With PBEsol, we obtain for V6Mo3ZnRu2 [Immm] a density of states N(E) averaged over approximately EF ± 0.4 eV of 0.740 states/eV per atom, a G_VRH of 100.6 GPa, an isotropic Young's modulus in the Voigt–Reuss–Hill (VRH) scheme of 264.6 GPa, a Poisson's ratio (Voigt–Reuss–Hill average) of 0.316, a polycrystalline P-wave velocity of 6.519 km/s and an aggregate shear-wave velocity VS of 3.384 km/s.
Calculations on IrCoTi2La [Cmcm, #63] with HSE06 yield a density of states N(E) averaged over approximately EF ± 0.4 eV of 0.712 states/eV per atom, a G_VRH of 25.78 GPa, an isotropic Young's modulus in the Voigt–Reuss–Hill (VRH) scheme of 72.45 GPa, a highest phonon frequency at q = 0 for the cell used in the calculation of 319.4 1/cm, a Poisson's ratio (Voigt–Reuss–Hill average) of 0.405 and a polycrystalline P-wave velocity of 4.314 km/s.
With r2SCAN+D3(BJ), we obtain for NbSeS [Pm, #6] a density of states N(E) averaged over approximately EF ± 0.4 eV of 0.659 states/eV per atom and a highest phonon frequency at q = 0 for the cell used in the calculation of 357.3 1/cm.
With mTASK, we obtain for Si3CSn2 [Imm2] a density of states N(E) averaged over approximately EF ± 0.4 eV of 0.145 states/eV per atom.
Calculations on NiCoFe4B4 [C2/m, #12] with PBEsol+SOC yield a density of states N(E) averaged over approximately EF ± 0.4 eV of 0.946 states/eV per atom, a largest atomic spin magnetic moment of 1.622 μB and a magnitude of the largest atomic orbital magnetic moment of 0.085 μB.
With SG4, we obtain for Mn6V3NbTa2 [Cmmm, #65] a density of states N(E) averaged over approximately EF ± 0.4 eV of 0.490 states/eV per atom and an enthalpy of mixing ΔH_mix from the P4/mmm end members NbVMn2 and TaVMn2 of 0.339 meV/atom.
With TM, we obtain for TaCo2Si2 [Fmmm, #69] a density of states N(E) averaged over approximately EF ± 0.4 eV of 0.500 states/eV per atom.
With optB88-vdW, we obtain for Ti3WCo2 [P4/mmm] a density of states N(E) averaged over approximately EF ± 0.4 eV of 0.979 states/eV per atom.
Calculations on AlB2-type ZrB2 with r2SCAN+D3(BJ)-ATM yield a density of states N(E) averaged over approximately EF ± 0.4 eV of 0.099 states/eV per atom, an intraband plasma frequency ωp (isotropic average) of 4.579 eV, an unscreened plasma energy in the basal plane of 4.648 eV, a bare c-axis plasma frequency ωp,c of 4.438 eV, a ⟨ρλ⟩ (orientational average) of 22.63 10⁻¹⁶ Ω m² and a resistivity–mean free path product in the basal plane of 21.96 10⁻¹⁶ Ω m².
Calculations on Ni2RhLu3 [P4/mmm, #123] with vdW-DF-cx yield a density of states N(E) averaged over approximately EF ± 0.4 eV of 0.595 states/eV per atom.
With revTPSS, we obtain for PbCdSb2 [I-42d, #122] a density of states N(E) averaged over approximately EF ± 0.4 eV of 0.188 states/eV per atom.
Calculations on Pd2NiNb3Ti6 [Cmmm, #65] (shear strain of +3.38% between the [100] and [001] directions) with HSE06 yield a density of states N(E) averaged over approximately EF ± 0.4 eV of 0.744 states/eV per atom, a strain energy Es of 3.790 meV/atom and a shear stress component of 2.213 GPa.
With r2SCAN, we obtain for V10CoNi [C2/m] a density of states N(E) averaged over approximately EF ± 0.4 eV of 1.141 states/eV per atom and a highest phonon frequency at q = 0 for the cell used in the calculation of 312.4 1/cm.
With r2SCAN, we obtain for Sn2TiWS8 [C2/m, #12] a density of states N(E) averaged over approximately EF ± 0.4 eV of 0.392 states/eV per atom.
With r2SCAN, we obtain for Pt2Sc2LaMg [C2/m, #12] a density of states N(E) averaged over approximately EF ± 0.4 eV of 0.762 states/eV per atom.
With PBEsol+SOC, we obtain for CuMg3O4 [Pm-3m, #221] a density of states N(E) averaged over approximately EF ± 0.4 eV of 0.170 states/eV per atom.
With LDA, we obtain for NaK3N4Cl2 [Cm, #8] a density of states N(E) averaged over approximately EF ± 0.4 eV of 0.424 states/eV per atom and an enthalpy of mixing ΔH_mix from the C2/m end members K2N2Cl and Na2N2Cl of 11.19 meV/atom.
Calculations on α-Sc with TM yield a density of states N(E) averaged over approximately EF ± 0.4 eV of 1.717 states/eV per atom.
With r2SCAN, we obtain for Hf2ZrTi6CN2 [Cm] a density of states N(E) averaged over approximately EF ± 0.4 eV of 0.611 states/eV per atom, a highest phonon frequency at q = 0 for the cell used in the calculation of 660.4 1/cm and an enthalpy of mixing ΔH_mix from the C2/m end members Zr3Ti6CN2 and Hf3Ti6CN2 of 1.513 meV/atom.
Calculations on HfZr4Cu [P4/mmm] with r2SCAN yield a density of states N(E) averaged over approximately EF ± 0.4 eV of 1.078 states/eV per atom.
With SOGGA, we obtain for W3Te4 [P63/m] (+3% uniaxial strain along [1-100]) a density of states N(E) averaged over approximately EF ± 0.4 eV of 0.570 states/eV per atom, a strain energy Es of 5.852 meV/atom and an axial stress under uniaxial loading (tensile positive) of 2.594 GPa.
Calculations on CoTa5 [P2/m, #10] with rev-vdW-DF2 yield a density of states N(E) averaged over approximately EF ± 0.4 eV of 0.849 states/eV per atom, a spin polarization near the Fermi level of 0.88 % and a largest atomic spin magnetic moment of 0.709 μB.
With HSE06, we obtain for TaW3 [R-3m, #166] a density of states N(E) averaged over approximately EF ± 0.4 eV of 0.324 states/eV per atom.
With r2SCAN+D3(BJ), we obtain for NbTa2S6 [Cm, #8] a density of states N(E) averaged over approximately EF ± 0.4 eV of 0.642 states/eV per atom, a highest phonon frequency at q = 0 for the cell used in the calculation of 403.9 1/cm and an enthalpy of mixing ΔH_mix from the R3m end members TaS2 and NbS2 of -1.112 meV/atom.